Q: What does r2SCAN+rVV10 give for the reaction Hf(NMe2)4 → C8H23HfN4* + H* (by C-H scission; Hf(NMe2)4 = tetrakis(dimethylamido)hafnium) at a full inhibitor layer of hexafluoroacetylacetone (enol) (bound by Hhfac → C5HO2F6* + ½ H2; 2.0 per nm²) on pristine W(110) (slab cell with a surface area of 1.48 nm²) (remark: the inhibitors move aside, over an unknown barrier)?
A: The reacting C-H distance at the transition state is 1.53 angstrom, the reacting H-W distance at the transition state is 1.92 angstrom and the reacting C-W distance at the transition state is 2.97 angstrom.